{"compound": "unsupported 6-cation-layer (001) slab cleaved from ferroelectric o-Hf0.5Zr0.5O2 (Pca21)", "system": "polarization parallel to c, Hf and Zr on alternate planes, 1×2 cell, 2 × (OH⁻ added at the polarization's positive face, H⁺ added at its negative face), 2 Dy substituting Hf and 1 O vacancy per 53 Å² cell, dopants in the outermost cation layer at the polarization's negative face", "method": "LDA on r2SCAN+rVV10 geometries", "remark": "the same calculation in r2SCAN+rVV10 missed its lab check; includes a lasting rearrangement of the host; includes the doped film's leaving its phase with the dopants in the middle; includes a move of the O vacancy to the surface with the dopants in the middle", "Dy dopant segregation energy referenced to the mid-film position, negative for favorable segregation [eV per Dy]": -0.156}